NpCuPO in P4/nmm; r2SCAN; density ρ: 9.72 g/cm3; decomposition energy ΔE_d (compound minus competing phases): -30 meV/atom; cohesive energy (E_coh): 5.52 eV per atom; DOS at E_F: 0.05 per eV per atom
lanthanum nickel zinc silicide (LaNi2ZnSi) in I4mm, No. 107; r2SCAN; cell volume per atom: 17 A^3/atom
LaSc(BO3)2 in R-3c, No. 167; HSE06; calculated E_g: 6.8 eV
lithium titanium chloride (Li3Ti3Cl14) in P1, No. 1; r2SCAN+U; ΔH_f: -1.8 eV per atom
BeC2O4 in I4/mcm, No. 140; r2SCAN+rVV10; compression modulus: 36 GPa
N2SeS2O2 in P21, No. 4; r2SCAN+D4; ΔH_f: 0.0 eV per atom
barium nickel iron fluoride (BaNiFeF7) in Imma, No. 74; PBE; cell volume per atom: 16 A^3/atom
barium aluminum telluride (BaAl2Te4) in I422, No. 97; r2SCAN+rVV10; density ρ: 4.74 g/cm3; decomposition energy ΔE_d (compound minus competing phases): 9 meV/atom; cohesive energy (E_coh): 3.87 eV per atom
magnesium palladium aluminum antimonide (Mg2Pd4AlSb) in P4/mmm, No. 123; r2SCAN; density ρ: 8.10 g/cm3; decomposition energy ΔE_d (compound minus competing phases): 31 meV/atom; cohesive energy (E_coh): 3.95 eV per atom; DOS at E_F: 0.36 per eV per atom
TlGa4As2P3 in C2, No. 5; r2SCAN+rVV10; net spin moment: 0.0 Bohr magnetons per atom
rubidium indium selenide (RbInSe2) in R-3m, No. 166; r2SCAN+rVV10; calculated E_g: 1.6 eV
Li2BaTe2 in I4/mmm; r2SCAN+rVV10; ΔH_f: -1.5 eV per atom
intermetallic Ca2AgBi in P21/m, No. 11; r2SCAN+rVV10; net spin moment: 0.0 Bohr magnetons per atom
B7Se3 in C2/m; r2SCAN+rVV10; cell volume per atom: 13 A^3/atom
indium zirconium fluoride (In2ZrF6) in P-3m1, No. 164; PBE; ΔH_f: -2.9 eV per atom
barium silver zinc phosphide (Ba3AgZnP3) in P21/m, No. 11; r2SCAN+rVV10; net spin moment: 0.0 Bohr magnetons per atom